DFT results

Crystal & Symmetry & Case & Theory & Work function [eV] \\
\hline
Nb$_{2}$CSe$_{2}$ & P-3m1 & two-dimensional (2D) nanosheet, 2 layers thick & rVV10 & 5.20 \\